DFT results

- Ge2SbAsTe5 (No. 156): r²SCAN+D4 calculated difference between the minimum direct gap and the fundamental band gap of the freestanding monolayer 0.08 eV, single-layer E_vac − E_VBM (E_vac − E_F for a metal) 4.75 eV, vacuum potential step across an isolated monolayer 0.04 eV, calculated bulk-to-monolayer band-gap widening 0.27 eV, total magnetic moment per area of an isolated single layer 0 μB per nm²
- Os3As2P4 (No. 31): HSE06 calculated smallest valence-to-conduction band separation at the same k-point 1.74 eV, calculated band-gap energy (incl. SOC) 1.29 eV
- Ba4Mg3C8O22 (No. 2): PBE0 cell volume per atom 12.6 Å^3/atom
- Ni4Cu3LaO12 (No. 204), transition: Curie: r²SCAN linear response, Monte Carlo T_C (linear response) 424 K